Task: estimate the HSE06 result for a neutral F vacancy in NaSrCuF6 (P312) (27-atom cell, from the pure elements) (remark: doubtful: it includes the strain energy of another functional's geometry).
Answer: ΔE<sub>f</sub> 1.73 eV